Computed values

reaction Ir(C2H4)2(Cp)* → Ir(cyclo[CCHCHCHCH])(C2H4)2* + H* on Ir(111) precovered with 1.9 (Cp) per nm², 1.61 nm² cell; harmonic transition-state theory on RPBE//rev-vdW-DF2 (remark: the layer has a lower arrangement that the search missed; the barrier may be too high, as the path starts above the reactants' lowest state; may be too fast, as any rise to the separated fragments isn't counted; the reactant is unbound in this method, so this means little); log₁₀ of the forward rate constant kf (s⁻¹) at 200 °C 6.0; log₁₀ of the forward rate constant kf (s⁻¹) at 300 °C 7.1; log₁₀ of the forward rate constant kf (s⁻¹) at 400 °C 7.9
SiO₂(101) (α-cristobalite, 4.9 single silanols/nm²), band of the C-O stretch of O bonded to C and Hf (mixed with the Hf-O stretch of O bonded to C and Hf; one mode per cell) at the reacting site after the step O-HfCl3* + tBuOH → O-HfCl2(OtBu)* + HCl (earlier: HfCl4 binds at O-H and loses Cl as HCl), 1.6 nm² cell; rev-vdW-DF2 (remark: such values missed their lab check in r2SCAN+rVV10; the product may have lower forms); harmonic vibrational frequency 914 cm⁻¹
freestanding (011)-oriented ZrO₂ thin film 12 cation layers thick, cut from the ferroelectric orthorhombic Pca2_1 phase, polar axis c, bare; one-shot HSE06 on r2SCAN+rVV10 orbitals and geometries (remark: not checked against measurements; it may have no barrier to the lower form; only metastable; the k-mesh can miss a band edge); electron affinity of the P+ face measured from the bulk EC 0.46 eV; bulk-based EA of the negatively polarized surface 2.77 eV
cubic zinc monosulfide, P_S, charge -1, atom: S with 4 Zn at 2.31 to 2.38 Å, 3.8 Å from the defect; HSE06 ΔSCF on r2SCAN geometries (remark: such values missed their lab check, which had only other elements); S 2p core-level shift relative to the perfect crystal -0.47 eV